Simulation summary

crystal & case & functional & remark & result \\
\hline
NH-terminated TiN(111) (1 ML of NH on the sites of the next N layer) & surface Ti atom (bonded to 6 N; 3.5 Å below the surface's top heavy atom; one of 12 alike) & PBEsol ΔSCF on r2SCAN+rVV10 geometries & its lab check passed, but had no case like this; an idealized termination & core-level Ti 2p3/2 binding-energy shift (relative to the substrate's own line) -0.01 eV \\
TiSi2(001) (Strukturbericht C54, clean surface) & surface Ti atom (bonded to 8 Si, and to N of the adsorbate; level with the adsorbate-free surface's top heavy atom) beside intact adsorbed N2H4, coverage 0.64 per nm² & r2SCAN ΔSCF on r2SCAN+rVV10 geometries & its lab check passed, but had no case like this; the thin slab distorts; the surface is metastable, as it has a lower form & core-level Ti 2p3/2 binding-energy shift (relative to the substrate's own line) 0.64 eV; initial-state part of the Ti 2p3/2 shift (relative to the substrate's own line) 0.97 eV; final-state (screening) part of the Ti 2p3/2 shift (relative to the substrate's own line) -0.33 eV \\